Calculations on a Zn atom (bonded to 4 O; 3.38 Å from the defect) at an O vacancy holding one H (charge -1; as H on metal; the missing O was bonded to 1 In and 2 Ga; nearest metals Ga at 1.6 Å, In at 2.3 Å, Ga at 2.6 Å, Zn at 3.5 Å and Ga at 3.5 Å) in low-density a-InGaZnO4 model with ρ = 5.53 g·cm⁻³ with LAK on r²SCAN geometries (remark: such values missed their lab check; a learned potential made the glass; metals trap two of the electrons, and in HSE06 such forms are almost never as stable as charge +1; includes a lasting rearrangement of the glass) yield a C_Q(⁶⁷Zn) of -16.1 MHz.